Calculated properties

a bilayer of WSSe (Se-W-S from the bottom) on WSe2 in AbA BcB stacking, sites lettered from the bottom, anions in capitals, strained to a common lattice by rev-vdW-DF2 with spin-orbit coupling (remark: not checked against measurements) → calculated bandgap 1.14 eV
wz-ZnO with a cation-site Mg concentration of 16.7%, (0001) film, equibiaxial strain -2%, one SQS realization, cell contents Zn40Mg8O48 by HSE06 on r2SCAN+rVV10 geometries (remark: this method missed its lab check) → calculated bandgap (counting any defect levels) 2.94 eV
rock salt Al0.67Sc0.33N with compensating vacancies on 2.08% of the cation sites and compensating vacancies on 2.08% of the N sites, zero stress, one Al31Sc16N47 special quasirandom structure (SQS) by r2SCAN+rVV10 (remark: the same calculation in HSE06 missed its lab check) → calculated bandgap (counting any defect levels) 1.84 eV
ZrO2 in the polar orthorhombic phase (space group Pca2_1, No. 29) with uncompensated V_O on 1.56% of O sites, -2% biaxially strained (111) film, modeled with a cell of Zr32O63 by HSE06 on r2SCAN+rVV10 geometries (remark: not checked against measurements) → calculated bandgap (counting any defect levels) 2.41 eV
gallium-doped zinc blende Al0.75Sc0.25N, 16.7 at.% on the cation sublattice, zero stress, one Al28Sc12Ga8N48 special quasirandom structure (SQS) by HSE06 on r2SCAN+rVV10 geometries (remark: this method missed its lab check) → calculated bandgap (counting any defect levels) 4.19 eV
wurtzite-type Al0.75Sc0.25N with calcium substituted on 4.17% and zirconium on 4.17% of the cation sites, zero stress, one Al32Sc12Zr2Ca2N48 special quasirandom structure (SQS) by r²SCAN (remark: the same calculation in HSE06 missed its lab check) → calculated bandgap (counting any defect levels) 3.26 eV
a (100) superlattice of rutile TiO2 and HfO2, 2 and 2 cation planes in turn, stress-free, space group Pc by GGA-PBEsol (remark: not checked against measurements) → calculated bandgap 2.40 eV
wurtzite Al0.75Sc0.25N with 4.17% Be on the cation sublattice and 4.17% O on the anion sublattice, unstressed, one Al34Sc12Be2N46O2 SQS, uniform polarity inversion across the flat-layer hexagonal state by HSE06 on r2SCAN+rVV10 geometries → calculated bandgap (at the transition state) 3.14 eV
wz-Al0.67Sc0.33N with a cation-site B concentration of 12.5%, zero stress, one Al26Sc16B6N48 special quasirandom structure (SQS) by HSE06 (remark: this method missed its lab check) → calculated bandgap (counting any defect levels) 3.45 eV
ZrO2 in the monoclinic P21/c phase with cation-site fractions of 12.5% Gd and 6.25% Ti and a compensating O-site vacancy fraction of 3.12%, zero stress, one Zr26Gd4Ti2O62 special quasirandom structure (SQS) by HSE06 on r2SCAN+rVV10 geometries (remark: not checked against measurements; 4f levels left out) → calculated bandgap (counting any defect levels) 4.62 eV
wz-GaN with a cation-site In concentration of 8.33%, (0001) film, equibiaxial strain -3%, one SQS realization, cell contents Ga44In4N48 by r²SCAN (remark: the same calculation in HSE06 missed its lab check) → calculated bandgap (counting any defect levels) 2.11 eV
antipolar Pbca phase of Hf0.5Zr0.5O2 with 6.25% Ti substitution on the cation sublattice, +2% biaxial strain relative to the polar phase's (111) plane, lowest-energy orientation for this phase, one Hf15Zr15Ti2O64 SQS cell by HSE06 on r2SCAN+rVV10 geometries (remark: not checked against measurements) → calculated bandgap (counting any defect levels) 4.52 eV
3-layer stack of WSi2N4 in AbBcBbA CaAbAaC AbBcBbA stacking, sites labeled bottom to top, uppercase for anions and lowercase for cations by r2SCAN+rVV10 (remark: not checked against measurements) → calculated bandgap 2.10 eV
HfO2 (Pca2₁), -2% biaxially strained (011) film, homogeneous polarization reversal, O ions traversing the metal planes, Pbcm path by HSE06 on r2SCAN+rVV10 geometries → calculated bandgap (at the transition state) 6.00 eV
7-layer stack of BN in Ab Bc Ca Ab Bc Ca Ab stacking, sites labeled bottom to top, uppercase for anions and lowercase for cations by LDA (remark: not checked against measurements) → calculated bandgap 3.44 eV
layered hexagonal Zn0.67Mg0.33O with Sn donors on 2.08% of the cation sublattice and compensating metal-site vacancies on 2.08% of it, flat layers imposed, zero stress, one Zn30Mg16SnO48 special quasirandom structure (SQS) by HSE06 on r2SCAN+rVV10 geometries (remark: this method missed its lab check) → calculated bandgap (counting any defect levels) 3.16 eV
8-layer stack of H-MoTe2 in AbA BcB CaC AbA BcB CaC AbA BcB stacking, sites labeled bottom to top, uppercase for anions and lowercase for cations by HSE06 on r2SCAN+rVV10 geometries (remark: not checked against measurements) → calculated bandgap 1.12 eV
HfO2 (polar orthorhombic Pca2₁) doped with Co on 6.25% of the cation sublattice and charge-balanced by vacancies on 3.12% of O sites, no applied stress, Hf30Co2O62 quasirandom supercell (one configuration), homogeneous reversal via polar-spacer layer interchange by HSE06 on r2SCAN+rVV10 geometries → calculated bandgap (at the transition state) 4.42 eV
rutile TiO2, (111) thin film, in-plane strain 50% of that for lattice matching to IrO2, film space group C2/m by LDA (remark: not checked against measurements; its symmetry isn't settled) → calculated bandgap 1.84 eV
polar orthorhombic (Pca21) Hf0.5Zr0.5O2 with La on 6.25% of the cation sites and compensating vacancies on 1.56% of the O sites, (001) film at -2% biaxial strain, one quasi-random Hf15Zr15La2O63 cell by HSE06 on r2SCAN+rVV10 geometries (remark: not checked against measurements) → calculated bandgap (counting any defect levels) 5.15 eV
layered hexagonal (held flat) AlN with Sc on 41.7% of the cation sites, clamped to the wurtzite phase's (0001) plane at -3% biaxial strain, one quasi-random Al28Sc20N48 cell by GGA-PBEsol (remark: the same calculation in HSE06 missed its lab check) → calculated bandgap (counting any defect levels) 1.15 eV
(110)-oriented TiO2/ZrO2 superlattice in the rutile structure, 3/1 cation-layer stacking, stress-free, Pm symmetry by r2SCAN+rVV10 (remark: not checked against measurements; the rutile cell can't hold a distortion that may lower it; functionals give different space groups) → calculated bandgap 2.50 eV
zinc blende GaN co-doped with 12.5% Sr and 12.5% Ti on the cation sites, zero stress, one Ga36Sr6Ti6N48 special quasirandom structure (SQS) by r2SCAN+rVV10 (remark: the same calculation in HSE06 missed its lab check) → calculated bandgap (counting any defect levels) 1.45 eV
zinc blende GaN co-doped with 16.7% Ca and 16.7% Ti on the cation sites, zero stress, one Ga32Ca8Ti8N48 special quasirandom structure (SQS) by HSE06 on r2SCAN+rVV10 geometries (remark: this method missed its lab check) → calculated bandgap (counting any defect levels) 2.76 eV
wurtzite-type AlN with beryllium substituted on 12.5% and zirconium on 12.5% of the cation sites, zero stress, one Al36Be6Zr6N48 special quasirandom structure (SQS) by LDA (remark: the same calculation in HSE06 missed its lab check) → calculated bandgap (counting any defect levels) 2.18 eV
wurtzite AlN with Sc on 50% of the cation sites, with the dopants filling whole columns along c, stress-free, Al24Sc24N48 cell by HSE06 (remark: this method missed its lab check) → calculated bandgap (counting any defect levels) 3.86 eV
wurtzite Al0.67Sc0.33N with P on 8.33% of the anion sites, stress-free, one quasi-random Al32Sc16P4N44 cell by HSE06 on r2SCAN+rVV10 geometries (remark: this method missed its lab check) → calculated bandgap (counting any defect levels) 2.90 eV
ZrO2 (polar orthorhombic Pca2₁) doped with Nd on 6.25% of the cation sublattice and charge-balanced by vacancies on 1.56% of O sites, (001) film, equibiaxial strain +2%, one SQS realization, cell contents Zr30Nd2O63 by LDA (remark: not checked against measurements; 4f levels left out) → calculated bandgap (counting any defect levels) 3.27 eV
zinc blende GaN co-doped with 4.17% Ca and 4.17% Zr on the cation sites, zero stress, one Ga44Ca2Zr2N48 special quasirandom structure (SQS) by LDA (remark: the same calculation in HSE06 missed its lab check) → calculated bandgap (counting any defect levels) 1.45 eV
Ga0.75Sc0.25N with 4.17% cation-site Y doping in the layered-hexagonal (h-BN-type) phase, layers held planar, zero stress, one Ga34Sc12Y2N48 special quasirandom structure (SQS) by HSE06 on r2SCAN+rVV10 geometries (remark: this method missed its lab check) → calculated bandgap (counting any defect levels) 2.63 eV
rutile TiO2, film orientation: (101), biaxial strain: -0.5%, SG: P21/c by DD-PBE0 on r2SCAN+rVV10 geometries (remark: not checked against measurements) → calculated bandgap 3.01 eV
ZrO2 (polar orthorhombic Pca2₁) doped with Al on 6.25% of the cation sublattice and charge-balanced by vacancies on 1.56% of O sites, (111) film, biaxial strain ε = -1%, one Zr30Al2O63 quasirandom cell, lowest-lying unconstrained +P to −P path found, 32 f.u. by HSE06 on r2SCAN+rVV10 geometries (remark: the polar phase is strongly distorted) → calculated bandgap (at the transition state) 5.05 eV